Q: What does TASK give for rhombohedral COTe (space group R3m) (+2% uniaxial strain along [11-20], other dimensions held) (remark: doubtful)?
A: The direction-averaged hole mass mh (harmonic mean) is 2.206 m0.

Q: What does rev-vdW-DF2 give for trigonal Pt4SnS3Se7 (space group P3m1) (-2.25% biaxial strain in the (0001) plane)?
A: The mean atomic volume is 20.8 Å³/atom.

Task: estimate the GGA-PBEsol result for orthorhombic ordered Hf0.5Ti0.5NiSi (space group Amm2) (-1.5% biaxial strain in the (001) plane).
Answer: D(E) averaged from about 0.2 eV below to about 0.2 eV above EF 0.615 states/eV per atom, E_strained − E_unstrained 5.121 meV atom⁻¹ and average of the two in-plane principal stresses (tension taken as positive) -3.849 GPa

Q: What does GGA-PBEsol give for orthorhombic InAg2Cl5 (space group Cmcm)?
A: The calculated density is 4.002 g/cc, the mean distance to the closest neighbouring atom is 2.522 Å, the length of lattice vector a is 5.231 Å, the b is 12.89 Å, the lattice parameter c is 12.49 Å and the first-shell ⟨d⟩ at the Cl site is 2.609 Å.